## ZrSnGeSiO8 [Pm, monoclinic], periodic 2/2 multilayer
GGA-PBEsol results
mh* (harmonic average over directions): 1.697 m_e

## Rb2Li2SeS [Pmm2, orthorhombic], periodic 3/3 multilayer
r2SCAN meta-GGA results
mh* (harmonic average over directions): 1.144 m_e

## CsSnClI2 [P4/mmm, tetragonal]
r2SCAN meta-GGA results
mh* (harmonic average over directions): 0.053 m_e

## HgZnSiSe2S2 [C2, monoclinic], periodic 1/1 multilayer
GGA-PBEsol results
mh* (harmonic average over directions): 0.362 m_e

## Al3PAs2 [Imm2, orthorhombic]
PBE+D3(BJ) results
mh* (harmonic average over directions): 0.279 m_e

## Sn2Pb2S2SeTe [Pm], 2 + 2 superlattice
WC results
remark: doubtful: the gap is so narrow that the bands may be inverted
mh* (harmonic average over directions): 0.210 m_e

## CsCl-type CsBr [Pm-3m]
GGA-PBEsol results
remark: doubtful
mh* (harmonic average over directions): 1.028 m_e

## GeS2 [Ibam, orthorhombic]
r2SCAN+D3(BJ) results
mh* (harmonic average over directions): 1.867 m_e

## In3AlAs2P2 [Cm, monoclinic], periodic 2/2 multilayer
revPBE results
mh* (harmonic average over directions): 0.084 m_e

## PbSiC2 [P63mc, hexagonal]
GGA-PBE results
mh* (harmonic average over directions): 0.267 m_e

## Al2GaP2As [Imm2, orthorhombic]
MS2 results
mh* (harmonic average over directions): 0.311 m_e

## CsLaHf2O6 [Amm2, orthorhombic]
r2SCAN meta-GGA results
mh* (harmonic average over directions): 1.386 m_e

## CdMgO2 [P-4m2, tetragonal]
GGA-PBEsol results
mh* (harmonic average over directions): 0.602 m_e
G_VRH: 28.71 GPa
Hill-averaged Young's modulus: 79.33 GPa
C11: 165.6 GPa
C12: 63.84 GPa
C13: 103.0 GPa

## RbSnBr3 [Pm-3m, cubic]
DFT-LDA results
remark: doubtful: the gap is so narrow that the bands may be inverted
mh* (harmonic average over directions): 0.021 m_e

## HgZnSiSe4 [I-4, tetragonal]
GGA-PBEsol results
mh* (harmonic average over directions): 0.566 m_e

## AlInB2N4 [P3m1, trigonal], periodic 1/1 multilayer
WC results
mh* (harmonic average over directions): 0.847 m_e

## CdHgS2 [Pmc21, orthorhombic], periodic 1/1 multilayer
GGA-PBEsol results
mh* (harmonic average over directions): 0.132 m_e

## InGaAl2As3Sb [P21, monoclinic], periodic 2/2 multilayer
GGA-PBE results
mh* (harmonic average over directions): 0.137 m_e

## CaPbSn2F4I4 [P4mm, tetragonal], periodic 1/1 multilayer
rev-vdW-DF2 results
mh* (harmonic average over directions): 2.035 m_e

## InGaAl4P2As4 [Pmm2, orthorhombic], periodic 2/2 multilayer
GGA-PBE results
mh* (harmonic average over directions): 0.214 m_e

## CsKSn2I6 [P4/mmm, tetragonal], periodic 1/1 multilayer
GGA-PBE results
mh* (harmonic average over directions): 0.051 m_e

## ZnCdHg2S4 [Pm, monoclinic], periodic 2/2 multilayer
GGA-PBEsol results
remark: doubtful: the gap is so narrow that the bands may be inverted
mh* (harmonic average over directions): 0.130 m_e

## HCdOCl [P63mc, hexagonal]
r2SCAN meta-GGA results
remark: doubtful
mh* (harmonic average over directions): 1.792 m_e

## GaBIn2P4 [P-4m2, tetragonal], periodic 3/3 multilayer
GGA-PBE results
mh* (harmonic average over directions): 0.171 m_e